Q: What does DFT-PBEsol give for VCrFe$_{4}$Pt$_{18}$ (I4/mmm, No. 139) ((001) biaxial strain, ε = -1.6%) (remark: not the ground state)?
A: The density of states within about 0.4 eV of the Fermi energy is 1.095 states/eV per atom, the spin polarization near the Fermi level is -13.21 %, the maximum local spin moment is 3.306 μB, the ΔE vs. the undeformed cell is 8.635 meV atom⁻¹ and the average in-plane stress (tensile positive) is -6.140 GPa.

Q: What does AM05 give for TiVO$_{4}$ (I4$_{1}$md, No. 109) (-1% uniaxial deformation along [100])?
A: The density of states within about 0.4 eV of the Fermi energy is 0.335 states/eV per atom, the spin polarization near the Fermi level is 89.97 % and the maximum local spin moment is 0.958 μB.

Q: What does DFT-r2SCAN give for Mo$_{2}$RuNiSi$_{2}$ (P-4m2, No. 115)?
A: The density of states within about 0.4 eV of the Fermi energy is 0.855 states/eV per atom and the ΔE relative to the R3m configuration is -0.457 meV atom⁻¹.

Q: What does DFT-r2SCAN give for Sc$_{3}$Zn$_{4}$Si$_{4}$ (Immm, No. 71) (-2.4% uniaxial deformation along [010])?
A: The density of states within about 0.4 eV of the Fermi energy is 0.411 states/eV per atom, the ΔE vs. the undeformed cell is 4.057 meV atom⁻¹ and the uniaxial stress (tension positive) is -3.211 GPa.